Relaxed structures from a DFT study of interstitial O near the interface of orthorhombic Hf0.5Zr0.5O2(100) on amorphous Al2O3

They can include metastable forms and reference structures, such as a clean host or a free molecule. Learned potentials proposed many of the starting structures, and made any amorphous part.

A periodic cell (Al54Hf25O182Zr25), relaxed in r2SCAN:
286
Lattice="11.3069 0 0 0.0483 11.343 0 0 0 24.4208" pbc="T T T"
O 7.116 3.959 0.036
O 6.197 1.597 0.081
O 1.376 3.41 0.144
O 8.629 6.112 0.149
O 3.636 8.189 0.114
O 7.558 8.672 0.098
O 4.505 10.79 0.113
O 4.699 4.483 0.219
O 10.094 10.071 0.397
O 8.991 2.172 0.496
O 11.137 6.442 0.504
O 1.814 10.991 0.541
Zr 6.433 11.106 0.946
Zr 1.912 1.658 1.132
Zr 8.873 4.249 1.14
Zr 4.151 6.392 1.054
Zr 11.109 8.305 1.241
Hf 1.083 5.065 1.411
Hf 9.881 0.612 1.548
Hf 5.543 3.045 1.455
Hf 7.558 7.208 1.5
Hf 3.258 9.737 1.463
O 3.789 1.823 1.796
O 8.177 10.942 1.968
O 10.659 4.036 2.063
O 1.559 8.597 2.069
O 5.937 6.159 2.218
O 9.445 7.916 2.42
O 0.418 1.136 2.493
O 2.801 5.638 2.526
O 5.097 10.211 2.477
O 7.312 3.409 2.555
O 6.07 1.215 2.694
O 3.874 7.996 2.729
O 1.638 3.393 2.772
O 8.376 5.666 2.787
O 10.579 10.27 2.865
O 0.375 6.412 3.087
O 7.097 8.534 3.1
O 2.652 10.933 3.13
O 9.395 1.758 3.215
O 4.878 3.933 3.216
Zr 4.354 0.641 3.723
Zr 8.805 9.659 3.711
Zr 11.149 2.89 3.779
Zr 2.121 7.43 3.788
Zr 6.594 5.128 3.864
Hf 7.56 1.844 4.072
Hf 3.073 4.084 4.111
Hf 9.883 6.369 4.072
Hf 5.331 8.657 4.087
Hf 0.808 10.895 4.098
O 3.169 2.018 4.62
O 0.942 8.857 4.646
O 7.71 11.115 4.621
O 9.999 4.335 4.655
O 5.437 6.611 4.691
O 0.144 1.276 5.131
O 2.409 5.822 5.13
O 9.213 8.093 5.091
O 4.685 10.392 5.126
O 6.936 3.531 5.188
O 5.798 1.305 5.366
O 1.307 3.55 5.403
O 8.092 5.833 5.377
O 3.553 8.127 5.378
O 10.358 10.369 5.431
O 8.837 2.018 5.829
O 4.34 4.286 5.842
O 11.126 6.56 5.809
O 6.623 8.849 5.802
O 2.081 11.078 5.839
Zr 1.948 1.785 6.409
Zr 8.745 4.084 6.416
Zr 4.223 6.364 6.41
Zr 11.004 8.63 6.403
Zr 6.503 10.905 6.392
Hf 9.978 0.612 6.724
Hf 5.492 2.873 6.747
Hf 0.962 5.141 6.727
Hf 7.762 7.419 6.713
Hf 3.258 9.695 6.744
O 6.079 6.248 7.247
O 3.785 1.704 7.292
O 10.582 3.975 7.299
O 1.535 8.575 7.293
O 8.314 10.815 7.306
O 0.451 1.105 7.742
O 2.731 5.653 7.722
O 7.259 3.407 7.772
O 9.519 7.946 7.765
O 5.048 10.195 7.804
O 6.145 1.149 8.035
O 8.452 5.666 7.988
O 3.898 7.951 7.999
O 10.646 10.196 8.029
O 1.611 3.384 8.057
O 9.395 1.76 8.486
O 4.891 3.968 8.497
O 0.37 6.282 8.451
O 7.156 8.501 8.456
O 2.68 10.799 8.501
Zr 6.617 5.162 9.021
Zr 2.115 7.382 9.013
Zr 4.384 0.579 9.052
Zr 11.106 2.858 9.059
Zr 8.839 9.714 9.083
Hf 0.817 10.815 9.3
Hf 7.6 1.857 9.419
Hf 3.091 4.005 9.374
Hf 9.878 6.394 9.352
Hf 5.375 8.579 9.406
O 5.351 6.536 9.826
O 3.178 1.963 9.932
O 0.915 8.801 9.917
O 10.06 4.364 9.999
O 7.698 11.176 9.965
O 0.178 1.186 10.314
O 2.423 5.726 10.26
O 7.002 3.587 10.366
O 9.291 8.113 10.417
O 8.052 5.891 10.541
O 4.723 10.33 10.515
O 10.289 10.438 10.627
O 5.723 1.352 10.717
O 1.299 3.474 10.734
O 3.498 8.063 10.664
O 6.769 8.9 11.004
O 8.878 2.023 11.169
O 4.346 4.234 11.236
O 11.112 6.601 11.18
O 2.079 10.902 11.184
Zr 1.869 1.546 11.543
Zr 8.626 4.165 11.655
Zr 4.076 6.281 11.651
Zr 11.046 8.758 11.657
Zr 6.508 10.871 11.702
Hf 0.793 5.058 11.896
Hf 7.864 7.431 11.956
Hf 3.36 9.544 12.117
Hf 10.006 0.617 12.177
Hf 5.327 2.743 12.219
O 5.891 6.842 12.336
O 10.46 4.126 12.684
O 8.434 10.686 12.7
O 3.429 1.958 12.751
O 2.329 5.92 12.772
O 1.467 8.522 12.835
O 0.383 1.647 12.941
O 7.083 3.414 12.981
O 8.309 5.715 13.085
O 9.651 8.069 13.116
O 11.095 10.361 13.109
O 6.146 0.937 13.214
O 5.166 9.84 13.19
O 3.796 7.717 13.417
O 7.354 8.293 13.81
O 9.422 1.976 13.913
Al 5.602 7.808 13.887
O 2.819 10.458 13.883
Al 10.969 2.976 13.981
O 1.375 3.844 13.999
Al 2.092 7.178 14.089
Al 8.683 9.514 14.075
Al 2.885 2.826 14.219
O 4.391 3.763 14.163
Al 1.153 9.913 14.233
Al 7.907 2.722 14.358
O 0.285 6.387 14.517
Al 7.626 5.705 14.701
Al 10.118 7.34 14.746
Al 6.451 0.338 14.835
O 5.886 6.081 14.777
Al 4.222 10.033 14.955
Al 4.448 5.153 15.2
O 7.81 10.558 15.271
O 8.063 4.136 15.411
Al 0.95 4.975 15.432
O 2.762 5.851 15.379
O 1.602 8.436 15.363
O 10.001 9.04 15.376
O 7.011 1.816 15.512
O 2.351 1.887 15.488
O 5.213 8.551 15.471
O 10.777 3.898 15.624
O 8.806 6.601 15.699
O 0.688 10.889 15.68
O 5.07 0.012 15.795
Al 1.69 0.733 16.529
O 3.245 10.08 16.461
Al 9.325 3.987 16.665
Al 11.044 9.766 16.71
O 4.421 4.851 16.956
Al 6.037 8.177 16.981
Al 2.312 8.745 16.982
Al 8.253 10.269 16.958
Al 7.329 1.96 17.207
O 1.206 5.225 17.246
O 9.084 2.31 17.255
O 7.791 8.607 17.314
O 6.523 6.466 17.411
Al 2.943 5.706 17.463
O 9.85 10.833 17.503
Al 4.38 11.07 17.481
Al 8.344 6.815 17.588
O 10.922 8.073 17.73
O 7.347 0.267 17.771
O 0.516 1.353 17.753
O 3.122 7.426 17.795
O 2.853 0.694 17.894
O 6.424 3.181 17.924
Al 5.913 4.82 17.911
O 5.283 9.442 17.917
O 8.793 5.033 17.998
O 10.182 6.826 17.96
O 1.099 9.591 17.995
Al 10.152 1.182 18.13
Al 0.3 5.833 18.632
O 5.103 0.311 19.009
Al 1.672 1.092 19.181
O 3.084 5.379 19.311
Al 0.321 8.604 19.37
Al 6.915 0.091 19.482
O 1.187 7.053 19.508
Al 5.003 9.24 19.615
O 10.158 2.059 19.731
O 1.655 2.859 19.741
O 10.813 4.709 19.713
O 5.875 4.956 19.671
O 7.988 6.835 19.689
Al 3.09 7.259 19.8
Al 8.999 5.13 19.94
O 5.007 7.494 19.862
O 3.252 9.22 19.916
O 8.714 0.12 20.141
O 9.97 8.876 20.135
O 0.548 11.22 20.087
Al 3.038 3.891 20.238
O 4.448 2.862 20.309
O 8.121 3.683 20.337
Al 6.321 6.48 20.339
Al 4.492 1.109 20.445
O 6.788 1.633 20.363
Al 0.04 3.165 20.378
O 6.422 9.999 20.354
O 2.804 0.591 20.535
Al 6.273 3.387 20.462
Al 8.58 1.946 20.645
Al 10.237 10.616 20.697
Al 2.122 10.31 20.824
Al 8.962 7.711 21.116
O 0.948 8.977 21.065
O 9.333 5.994 21.534
O 3.074 7.167 21.816
O 2.513 4.293 21.934
O 5.047 0.317 21.972
O 7.787 8.716 22.021
O 0.192 2.749 22.096
O 6.447 6.259 22.071
Al 6.358 10.3 22.106
O 6.21 3.527 22.275
O 8.725 2.054 22.412
O 0.488 6.348 22.429
Al 0.3 8.108 22.433
O 10.301 10.546 22.441
O 2.839 10.132 22.472
Al 2.147 5.899 22.65
O 5.334 8.899 22.566
Al 3.629 8.566 22.808
Al 1.774 2.974 22.896
O 9.894 7.971 22.902
Al 3.697 0.18 23.126
Al 6.63 7.779 23.106
Al 10.065 5.997 23.279
O 2.74 1.615 23.39
Al 7.267 2.498 23.374
Al 10.177 2.46 23.419
Al 6.053 4.987 23.402
Al 8.872 9.578 23.415
O 7.453 10.868 23.401
O 10.033 4.22 23.758
Al 0.267 10.671 23.841
O 0.837 8.931 23.857
O 11.153 1.095 24.227
O 5.927 6.688 24.323
O 2.428 5.841 24.378

A periodic cell (Al54Hf25O182Zr25), relaxed in r2SCAN:
286
Lattice="11.3069 0 0 0.0483 11.343 0 0 0 24.4208" pbc="T T T"
O 7.116 3.96 0.036
O 6.198 1.597 0.08
O 1.376 3.41 0.144
O 8.63 6.112 0.149
O 3.636 8.189 0.114
O 7.559 8.672 0.098
O 4.505 10.79 0.113
O 4.699 4.484 0.219
O 10.094 10.07 0.397
O 8.992 2.172 0.496
O 11.137 6.442 0.503
O 1.815 10.992 0.54
Zr 6.433 11.106 0.947
Zr 1.913 1.658 1.132
Zr 8.873 4.249 1.14
Zr 4.152 6.393 1.054
Zr 11.11 8.305 1.242
Hf 1.083 5.066 1.411
Hf 9.881 0.612 1.548
Hf 5.543 3.045 1.455
Hf 7.559 7.208 1.5
Hf 3.258 9.737 1.463
O 3.789 1.823 1.796
O 8.177 10.942 1.968
O 10.659 4.037 2.064
O 1.559 8.598 2.069
O 5.937 6.159 2.218
O 9.445 7.917 2.42
O 0.418 1.137 2.493
O 2.8 5.639 2.526
O 5.097 10.212 2.477
O 7.313 3.409 2.555
O 6.07 1.216 2.694
O 3.874 7.996 2.729
O 1.638 3.393 2.772
O 8.376 5.667 2.787
O 10.579 10.271 2.865
O 0.375 6.414 3.086
O 7.097 8.534 3.1
O 2.652 10.933 3.13
O 9.395 1.758 3.215
O 4.878 3.933 3.216
Zr 4.354 0.641 3.724
Zr 8.806 9.659 3.711
Zr 11.149 2.89 3.779
Zr 2.121 7.431 3.788
Zr 6.594 5.129 3.864
Hf 7.56 1.844 4.072
Hf 3.073 4.084 4.111
Hf 9.883 6.369 4.072
Hf 5.331 8.657 4.087
Hf 0.809 10.896 4.098
O 3.169 2.018 4.62
O 0.942 8.858 4.646
O 7.711 11.116 4.621
O 10 4.335 4.655
O 5.437 6.612 4.691
O 0.144 1.276 5.131
O 2.409 5.822 5.13
O 9.214 8.093 5.091
O 4.686 10.392 5.126
O 6.936 3.531 5.187
O 5.799 1.306 5.366
O 1.307 3.55 5.403
O 8.092 5.833 5.377
O 3.553 8.128 5.378
O 10.359 10.37 5.431
O 8.837 2.019 5.829
O 4.34 4.286 5.842
O 11.126 6.56 5.809
O 6.623 8.85 5.802
O 2.081 11.078 5.839
Zr 1.948 1.786 6.409
Zr 8.745 4.085 6.416
Zr 4.223 6.365 6.41
Zr 11.004 8.63 6.403
Zr 6.503 10.905 6.392
Hf 9.978 0.613 6.724
Hf 5.493 2.874 6.747
Hf 0.962 5.141 6.727
Hf 7.762 7.42 6.713
Hf 3.258 9.696 6.744
O 6.08 6.249 7.247
O 3.785 1.705 7.292
O 10.582 3.975 7.299
O 1.535 8.575 7.293
O 8.314 10.815 7.306
O 0.451 1.106 7.742
O 2.731 5.654 7.722
O 7.259 3.408 7.771
O 9.519 7.947 7.765
O 5.048 10.196 7.803
O 6.145 1.15 8.035
O 8.452 5.667 7.988
O 3.898 7.952 8
O 10.647 10.197 8.029
O 1.612 3.385 8.057
O 9.395 1.761 8.486
O 4.891 3.968 8.497
O 0.371 6.283 8.451
O 7.156 8.501 8.456
O 2.68 10.799 8.501
Zr 6.617 5.163 9.021
Zr 2.115 7.383 9.013
Zr 4.385 0.579 9.051
Zr 11.107 2.859 9.059
Zr 8.839 9.714 9.083
Hf 0.817 10.816 9.3
Hf 7.6 1.858 9.419
Hf 3.092 4.005 9.374
Hf 9.878 6.394 9.352
Hf 5.375 8.58 9.405
O 5.351 6.536 9.826
O 3.178 1.963 9.932
O 0.916 8.802 9.917
O 10.06 4.364 9.999
O 7.698 11.176 9.965
O 0.178 1.186 10.314
O 2.423 5.726 10.26
O 7.002 3.587 10.366
O 9.291 8.113 10.417
O 8.053 5.891 10.541
O 4.723 10.331 10.515
O 10.289 10.438 10.627
O 5.723 1.352 10.717
O 1.299 3.474 10.734
O 3.498 8.064 10.665
O 6.768 8.9 11.004
O 8.878 2.024 11.169
O 4.345 4.234 11.236
O 11.112 6.601 11.18
O 2.079 10.902 11.184
Zr 1.87 1.547 11.542
Zr 8.626 4.166 11.655
Zr 4.076 6.282 11.65
Zr 11.046 8.758 11.657
Zr 6.508 10.872 11.702
Hf 0.794 5.058 11.896
Hf 7.864 7.431 11.956
Hf 3.36 9.545 12.117
Hf 10.006 0.617 12.177
Hf 5.327 2.744 12.219
O 5.891 6.842 12.337
O 10.461 4.126 12.684
O 8.435 10.686 12.7
O 3.429 1.958 12.751
O 2.329 5.921 12.772
O 1.467 8.522 12.835
O 0.383 1.647 12.941
O 7.083 3.415 12.981
O 8.309 5.716 13.085
O 9.651 8.069 13.116
O 11.094 10.361 13.11
O 6.148 0.938 13.214
O 5.166 9.842 13.19
O 3.797 7.718 13.417
O 7.353 8.294 13.81
O 9.422 1.977 13.913
Al 5.602 7.807 13.888
O 2.819 10.459 13.883
Al 10.969 2.976 13.981
O 1.376 3.844 13.999
Al 2.093 7.179 14.089
Al 8.683 9.514 14.075
Al 2.886 2.826 14.219
O 4.391 3.763 14.163
Al 1.153 9.913 14.233
Al 7.907 2.722 14.357
O 0.285 6.388 14.517
Al 7.626 5.705 14.701
Al 10.118 7.34 14.746
Al 6.451 0.338 14.835
O 5.887 6.081 14.777
Al 4.222 10.033 14.954
Al 4.448 5.153 15.2
O 7.81 10.558 15.27
O 8.063 4.136 15.411
Al 0.95 4.976 15.432
O 2.762 5.851 15.379
O 1.602 8.436 15.363
O 10.001 9.04 15.376
O 7.011 1.816 15.512
O 2.352 1.887 15.489
O 5.213 8.551 15.471
O 10.777 3.898 15.624
O 8.806 6.601 15.699
O 0.688 10.889 15.68
O 5.07 0.012 15.795
Al 1.691 0.733 16.529
O 3.245 10.08 16.461
Al 9.325 3.987 16.665
Al 11.044 9.766 16.709
O 4.421 4.85 16.956
Al 6.037 8.177 16.981
Al 2.313 8.746 16.982
Al 8.253 10.269 16.958
Al 7.329 1.96 17.207
O 1.206 5.225 17.246
O 9.084 2.31 17.255
O 7.792 8.607 17.314
O 6.523 6.466 17.412
Al 2.943 5.707 17.463
O 9.85 10.833 17.503
Al 4.38 11.07 17.481
Al 8.345 6.815 17.587
O 10.923 8.072 17.73
O 7.347 0.267 17.771
O 0.516 1.353 17.753
O 3.123 7.427 17.795
O 2.854 0.694 17.895
O 6.424 3.181 17.925
Al 5.913 4.82 17.911
O 5.283 9.442 17.917
O 8.794 5.033 17.998
O 10.183 6.826 17.96
O 1.099 9.591 17.995
Al 10.152 1.182 18.131
Al 0.3 5.833 18.631
O 5.103 0.311 19.009
Al 1.672 1.092 19.181
O 3.084 5.38 19.311
Al 0.322 8.604 19.37
Al 6.916 0.091 19.482
O 1.188 7.053 19.508
Al 5.003 9.241 19.616
O 10.158 2.06 19.731
O 1.655 2.859 19.741
O 10.813 4.709 19.713
O 5.875 4.956 19.671
O 7.988 6.835 19.689
Al 3.091 7.259 19.8
Al 9 5.131 19.941
O 5.007 7.495 19.862
O 3.252 9.22 19.916
O 8.714 0.12 20.141
O 9.97 8.876 20.135
O 0.549 11.22 20.088
Al 3.038 3.892 20.238
O 4.448 2.862 20.308
O 8.121 3.683 20.337
Al 6.322 6.48 20.338
Al 4.492 1.109 20.444
O 6.789 1.633 20.363
Al 0.04 3.165 20.378
O 6.423 10 20.355
O 2.804 0.592 20.535
Al 6.273 3.387 20.462
Al 8.58 1.946 20.645
Al 10.238 10.615 20.697
Al 2.122 10.31 20.824
Al 8.962 7.711 21.117
O 0.948 8.977 21.065
O 9.333 5.994 21.534
O 3.074 7.167 21.816
O 2.513 4.294 21.934
O 5.047 0.317 21.973
O 7.787 8.716 22.021
O 0.192 2.749 22.096
O 6.447 6.259 22.071
Al 6.358 10.3 22.106
O 6.21 3.528 22.274
O 8.725 2.054 22.412
O 0.488 6.348 22.429
Al 0.301 8.108 22.433
O 10.301 10.545 22.441
O 2.84 10.132 22.472
Al 2.147 5.899 22.65
O 5.335 8.899 22.566
Al 3.629 8.566 22.808
Al 1.774 2.974 22.896
O 9.894 7.971 22.902
Al 3.697 0.18 23.126
Al 6.63 7.779 23.106
Al 10.066 5.997 23.279
O 2.741 1.615 23.39
Al 7.267 2.498 23.374
Al 10.177 2.46 23.42
Al 6.053 4.988 23.402
Al 8.872 9.578 23.415
O 7.453 10.868 23.401
O 10.033 4.22 23.758
Al 0.267 10.671 23.842
O 0.837 8.931 23.857
O 11.153 1.095 24.226
O 5.927 6.688 24.323
O 2.428 5.841 24.378

A periodic cell (Al54Hf25O182Zr25), relaxed in r2SCAN:
286
Lattice="11.3069 0 0 0.0483 11.343 0 0 0 24.4208" pbc="T T T"
O 7.102 3.954 0.027
O 6.181 1.59 0.078
O 1.366 3.401 0.146
O 8.607 6.113 0.146
O 3.601 8.178 0.108
O 7.5 8.703 0.123
O 4.474 10.775 0.089
O 4.684 4.481 0.224
O 10.069 10.072 0.383
O 8.992 2.168 0.51
O 11.114 6.442 0.511
O 1.803 10.976 0.523
Zr 6.421 11.089 0.93
Zr 1.907 1.646 1.123
Zr 8.861 4.24 1.14
Zr 4.131 6.385 1.054
Zr 11.1 8.312 1.234
Hf 1.068 5.061 1.41
Hf 9.875 0.608 1.545
Hf 5.536 3.036 1.453
Hf 7.543 7.205 1.5
Hf 3.25 9.729 1.457
O 3.783 1.815 1.79
O 8.166 10.944 1.963
O 10.65 4.03 2.063
O 1.554 8.585 2.061
O 5.931 6.147 2.221
O 9.44 7.91 2.413
O 0.419 1.125 2.49
O 7.313 3.398 2.548
O 2.795 5.627 2.521
O 5.095 10.201 2.462
O 6.066 1.209 2.693
O 3.873 7.987 2.725
O 1.635 3.386 2.77
O 8.374 5.661 2.786
O 10.582 10.256 2.855
O 0.378 6.401 3.088
O 7.1 8.527 3.105
O 2.653 10.926 3.122
O 9.402 1.749 3.218
O 4.881 3.925 3.214
Zr 4.358 0.63 3.719
Zr 8.809 9.648 3.705
Zr 11.155 2.881 3.775
Zr 2.123 7.42 3.785
Zr 6.598 5.119 3.861
Hf 7.564 1.832 4.066
Hf 3.077 4.076 4.105
Hf 9.887 6.362 4.066
Hf 5.334 8.648 4.084
Hf 0.812 10.889 4.094
O 3.182 2.01 4.617
O 0.954 8.852 4.639
O 7.724 11.107 4.62
O 10.015 4.33 4.651
O 5.452 6.609 4.687
O 0.161 1.27 5.128
O 2.424 5.814 5.121
O 9.228 8.088 5.089
O 4.701 10.383 5.122
O 6.953 3.52 5.181
O 5.813 1.294 5.368
O 1.324 3.541 5.402
O 8.108 5.825 5.372
O 3.568 8.119 5.376
O 10.376 10.363 5.429
O 8.854 2.009 5.825
O 4.363 4.279 5.831
O 11.141 6.555 5.804
O 6.638 8.842 5.801
O 2.101 11.069 5.833
Zr 1.971 1.777 6.405
Zr 8.77 4.074 6.407
Zr 4.251 6.355 6.406
Zr 11.03 8.623 6.401
Zr 6.527 10.896 6.389
Hf 10.001 0.609 6.72
Hf 5.515 2.869 6.741
Hf 0.982 5.137 6.716
Hf 7.789 7.415 6.706
Hf 3.28 9.689 6.739
O 6.112 6.242 7.237
O 3.808 1.704 7.294
O 10.607 3.966 7.29
O 1.564 8.566 7.282
O 8.339 10.811 7.309
O 0.479 1.098 7.736
O 2.755 5.647 7.7
O 7.287 3.397 7.762
O 9.551 7.938 7.767
O 5.076 10.189 7.804
O 6.172 1.143 8.038
O 8.486 5.661 7.98
O 3.933 7.944 8
O 10.678 10.191 8.028
O 1.635 3.379 8.058
O 0.403 6.275 8.446
O 7.196 8.502 8.45
O 9.428 1.751 8.485
O 4.923 3.973 8.481
O 2.715 10.799 8.497
Zr 6.668 5.145 9.007
Zr 2.155 7.369 9.008
Zr 4.416 0.576 9.053
Zr 11.133 2.862 9.06
Zr 8.874 9.705 9.078
Hf 0.852 10.825 9.291
Hf 7.636 1.841 9.419
Hf 3.123 3.997 9.361
Hf 9.917 6.377 9.351
Hf 5.418 8.582 9.398
O 5.42 6.534 9.805
O 3.212 1.961 9.935
O 0.974 8.809 9.902
O 10.063 4.35 9.978
O 7.744 11.162 9.978
O 2.497 5.726 10.228
O 0.226 1.193 10.303
O 7.055 3.576 10.354
O 9.349 8.107 10.428
O 8.091 5.894 10.545
O 4.774 10.326 10.514
O 10.334 10.436 10.624
O 5.771 1.337 10.723
O 3.571 8.055 10.666
O 1.329 3.495 10.758
O 6.823 8.883 11.007
O 8.911 1.997 11.173
O 4.428 4.207 11.201
O 11.176 6.588 11.171
O 2.132 10.915 11.188
Zr 1.896 1.566 11.541
Zr 4.198 6.248 11.596
Zr 11.102 8.75 11.629
Zr 8.66 4.159 11.658
Zr 6.555 10.85 11.72
Hf 0.852 5.071 11.972
Hf 7.947 7.426 11.971
Hf 3.415 9.541 12.091
Hf 10.011 0.589 12.184
Hf 5.378 2.72 12.221
O 5.955 6.848 12.345
O 10.488 4.079 12.657
O 2.537 5.832 12.714
O 8.48 10.631 12.736
O 3.476 1.924 12.758
O 1.553 8.497 12.769
O 0.403 1.581 12.95
O 7.133 3.386 12.976
O 8.334 5.716 13.087
O 11.155 10.34 13.099
O 6.155 0.907 13.234
O 9.793 8.078 13.18
O 5.222 9.799 13.183
O 3.844 7.749 13.479
O 7.425 8.234 13.83
O 9.436 1.938 13.918
Al 10.992 2.927 13.942
O 1.441 3.79 13.885
Al 5.657 7.803 13.898
O 2.869 10.428 13.888
Al 2.194 7.101 13.964
O 4.465 3.762 14.147
Al 8.694 9.466 14.143
Al 2.961 2.841 14.19
O 0.51 6.237 14.158
Al 1.204 9.954 14.182
Al 7.948 2.735 14.382
Al 7.645 5.755 14.698
Al 10.679 7.524 14.704
O 5.907 6.083 14.793
Al 6.401 0.352 14.883
Al 4.241 9.93 14.964
Al 4.48 5.144 15.205
Al 1.02 4.912 15.34
O 2.78 5.82 15.345
O 1.282 8.338 15.263
O 7.768 10.551 15.296
O 8.129 4.192 15.382
O 6.986 1.854 15.516
O 5.336 8.553 15.489
O 10.002 9.078 15.456
O 2.44 2.075 15.585
O 10.888 3.795 15.565
O 0.76 10.993 15.63
O 9.841 6.236 15.653
O 5.038 11.31 15.809
O 8.505 6.767 15.968
O 3.181 9.849 16.421
Al 1.65 0.91 16.499
Al 9.433 4.147 16.6
Al 10.979 10.022 16.61
Al 2.113 8.612 16.922
O 4.408 4.871 16.959
Al 6.072 8.191 17.043
Al 8.185 10.355 17.005
Al 7.337 2.076 17.205
O 9.085 2.45 17.223
O 1.118 5.282 17.174
Al 2.887 5.665 17.464
O 6.52 6.528 17.547
O 7.775 8.724 17.485
Al 4.279 10.953 17.472
O 9.795 10.988 17.453
O 0.477 1.446 17.725
O 3.029 7.387 17.746
O 7.306 0.379 17.778
O 0.662 9.183 17.816
O 2.716 0.515 17.855
O 6.416 3.263 17.945
Al 8.429 6.952 17.89
O 5.22 9.419 17.936
Al 5.876 4.892 17.95
O 8.923 5.117 18.023
Al 10.11 1.319 18.11
O 10.254 7.175 18.347
Al 0.162 5.871 18.583
O 5.013 0.307 18.976
Al 1.61 1.064 19.175
O 3.055 5.346 19.284
Al 11.305 8.353 19.336
Al 6.838 0.116 19.471
O 1.171 7.006 19.482
Al 4.922 9.233 19.631
O 10.124 2.073 19.745
O 1.63 2.825 19.735
O 10.825 4.705 19.749
O 5.797 4.964 19.714
O 7.918 6.85 19.755
Al 2.999 7.249 19.763
O 3.149 9.204 19.838
O 4.917 7.495 19.892
Al 9.017 5.11 19.961
O 0.488 11.189 19.984
O 8.65 0.142 20.142
Al 2.997 3.881 20.231
O 9.787 8.933 20.16
O 4.394 2.839 20.308
O 8.079 3.686 20.323
O 6.353 10.01 20.341
Al 4.416 1.084 20.433
O 6.725 1.64 20.373
Al 0.028 3.163 20.39
Al 6.241 6.489 20.365
O 2.732 0.545 20.51
Al 6.218 3.387 20.455
Al 8.529 1.946 20.648
Al 10.185 10.625 20.672
Al 2.008 10.248 20.759
O 0.793 8.934 20.983
Al 8.881 7.714 21.166
O 9.295 5.992 21.551
O 2.995 7.171 21.808
O 2.465 4.288 21.925
O 4.979 0.298 21.958
O 7.711 8.733 22.05
O 0.166 2.728 22.101
O 6.396 6.277 22.094
Al 6.31 10.296 22.095
O 6.165 3.538 22.27
O 8.686 2.065 22.415
O 0.435 6.341 22.441
Al 0.249 8.101 22.415
O 2.752 10.101 22.422
O 10.28 10.578 22.424
Al 2.097 5.892 22.645
O 5.266 8.902 22.558
Al 3.56 8.552 22.802
Al 1.746 2.963 22.896
O 9.839 7.988 22.892
Al 3.626 0.139 23.104
Al 6.563 7.8 23.129
Al 10.036 5.987 23.286
O 2.706 1.597 23.377
Al 7.215 2.501 23.351
Al 10.148 2.45 23.423
Al 6.03 4.991 23.407
Al 8.833 9.597 23.413
O 7.414 10.881 23.383
O 10.017 4.213 23.761
O 0.8 8.924 23.833
Al 0.242 10.672 23.82
O 11.14 1.09 24.227
O 5.907 6.694 24.345
O 2.405 5.833 24.371
